crystal	case	functional	remark	result
O₃ on clean amorphous Al₂O₃	molecular adsorbate, areal density 0.90 nm⁻²	r²SCAN+rVV10	one small patch, and a learned potential made the glass	surface deformation energy 0.70 eV; molecular deformation energy on adsorption 0.30 eV; interaction energy (E_int) of the distorted fragments, adsorbate and surface -2.20 eV; change in nonlocal dispersion energy on adsorption -0.13 eV; ΔZPVE upon adsorption 0.05 eV; highest harmonic wavenumber of the adsorbate 1142 1/cm
adsorbed N₂H₄ on bare Pd(111)	molecular adsorbate, areal density 0.95 nm⁻²	r²SCAN+rVV10	-	surface deformation energy 0.02 eV; molecular deformation energy on adsorption 0.16 eV; interaction energy (E_int) of the distorted fragments, adsorbate and surface -1.59 eV; change in nonlocal dispersion energy on adsorption -0.27 eV; ΔZPVE upon adsorption 0.07 eV; highest harmonic wavenumber of the adsorbate 3508 1/cm
Sn(NMe2)4 adsorbed on hydroxylated wurtzite ZnO(10-10), with 3.0 terminal OH, 3.0 bridging OH and 3.0 H2O per nm²	molecular adsorbate, areal density 0.75 nm⁻²	r²SCAN+rVV10	at best metastable, as a reacted form is lower in r2SCAN+rVV10	surface deformation energy 0.22 eV; molecular deformation energy on adsorption 0.40 eV; interaction energy (E_int) of the distorted fragments, adsorbate and surface -1.84 eV; change in nonlocal dispersion energy on adsorption -0.78 eV
WF₆ on the pristine SrO-terminated (001) surface of tetragonal SrTiO₃	molecular adsorbate, areal density 0.83 nm⁻²	r²SCAN+rVV10	the real surface's reconstruction is left out	surface deformation energy 1.47 eV; molecular deformation energy on adsorption 3.65 eV; interaction energy (E_int) of the distorted fragments, adsorbate and surface -9.69 eV; change in nonlocal dispersion energy on adsorption -0.37 eV